Calculated properties

amorphous InGaZnO4 of low density (5.53 g/cm³), O atom (bonded to 1 Ga and 3 Zn; 2.66 Å from the defect) at interstitial H (charge -1; as H on metal; nearest metals Ga at 1.7 Å, Ga at 2.0 Å, Zn at 2.9 Å, Ga at 2.9 Å and Ga at 3.4 Å)
functional: r²SCAN
remark: not checked against measurements; a learned potential made the glass; usually not the lowest form at this charge; includes a lasting rearrangement of the glass; without the cell's charged background, about 0.2 eV higher per unit of positive charge; with the core hole its sign may differ
initial-state ΔBE(O 1s) vs. the O mean in the defect-free film: 0.57 eV
change in the atom's initial-state O 1s binding energy on introducing the defect: -0.60 eV

In-Ga-Zn oxide (amorphous, 3:1:2 metal atomic ratio), O atom (bonded to 2 In, 1 Ga and 1 Zn; to 1 In, 1 Ga and 1 Zn without the defect; 3.27 Å from the defect) at an O vacancy holding one H (charge +1; as H on metal; the missing O was bonded to 3 In; nearest metals In at 2.0 Å, In at 2.3 Å, In at 2.5 Å, Zn at 3.6 Å and In at 3.7 Å)
functional: r²SCAN
remark: not checked against measurements; a learned potential made the glass; without the cell's charged background, about 0.2 eV higher per unit of positive charge; with the core hole its sign may differ
initial-state ΔBE(O 1s) vs. the O mean in the defect-free film: 0.25 eV
change in the atom's initial-state O 1s binding energy on introducing the defect: 0.23 eV

In-Ga-Zn oxide (amorphous, 1:1:2 metal atomic ratio), O atom (bonded to 3 In and 1 Ga; 3.52 Å from the defect) at an O vacancy (charge +2; the missing O was bonded to 3 In and 1 Zn; nearest metals In at 2.1 Å, In at 2.2 Å, Zn at 2.4 Å, In at 2.8 Å and Zn at 3.5 Å)
functional: r²SCAN
remark: not checked against measurements; a learned potential made the glass; includes a lasting rearrangement of the glass; without the cell's charged background, about 0.2 eV higher per unit of positive charge; with the core hole its sign may differ
initial-state ΔBE(O 1s) vs. the O mean in the defect-free film: 0.82 eV
change in the atom's initial-state O 1s binding energy on introducing the defect: 0.11 eV